- orthorhombic AgInTe2(0 1 0) slab [Pna2_1, orthorhombic], film thickness 9.1 Å: r2SCAN+D3(BJ)-ATM electron affinity χ 3.9 eV
- tetragonal Lu2MoO6(1 0 1) slab [I-42m, tetragonal], film thickness 7.7 Å: GGA-PBEsol electron affinity χ 3.3 eV
- tetragonal BaAl2Te4(1 0 1) slab [P4/nbm, tetragonal], film thickness 13.1 Å: r²SCAN electron affinity χ 3.5 eV
- MnSn2O2Cl2 [C2/m], sheet, 2 layers: HSE (remark: not the ground state) electron affinity χ 3.2 eV
- rhombohedral Ca2NH(11-20) slab [R-3m, rhombohedral], film thickness 10.6 Å: BEEF-vdW electron affinity χ 2.2 eV
- rhombohedral Na2Li2PbSb2(0001) slab [R-3m, rhombohedral], film thickness 8.4 Å: optB88-vdW electron affinity χ 2.1 eV
- RbK2P [Fm-3m], (110) surface, 11.2 Å film: r2SCAN+SOC electron affinity χ 1.8 eV
- monoclinic InAl3As3Sb(0 1 0) slab [Cm, monoclinic], film thickness 10.4 Å: LDA electron affinity χ 4.4 eV
- tetragonal MgHg4Se5(1 0 0) slab [I-4m2, tetragonal], film thickness 4.3 Å: AM05 electron affinity χ 3.7 eV
- AgBS2, (100) film, about 13 Å thick (on the ordered crystal's own axes), with Se for the outermost S: HISS electron affinity χ 4.0 eV
- MgCd4O5 [I-4], (100) surface, 11.8 Å film: GGA-PBEsol electron affinity χ 5.6 eV
- rhombohedral KIBr2(11-20) slab [R-3m, rhombohedral], film thickness 7.9 Å: HSE electron affinity χ 3.5 eV
- trigonal SrSiV2O8(10-10) slab [P-3, trigonal], film thickness 13.8 Å: WC electron affinity χ 5.5 eV
- rhombohedral CuP2BiSe6 [R-3, rhombohedral], free-standing 2D crystal, 2L: HSE06+D3 electron affinity χ 3.7 eV
- tetragonal Ca3W2N6(1 0 1) slab [I4/mmm, tetragonal], film thickness 7.6 Å: HSE electron affinity χ 3.0 eV
- tetragonal Ag2AlBO4(1 0 0) slab [I-4, tetragonal], film thickness 4.8 Å: LDA electron affinity χ 3.9 eV